First-principles data

- Al₃Ti (I4/mmm), C at a vacancy trap on the Al sublattice, the lowest of the inequivalent Al sites, C next to 2 Ti and 3 Al: RPBE on rescaled r2SCAN geometries (remark: not checked against measurements) binding energy of interstitial carbon to the vacancy excluding ZPE (positive for attraction) 0.49 eV, C–vacancy binding energy (relative to interstitial C, positive for attraction, with r2SCAN ZPE correction) 0.49 eV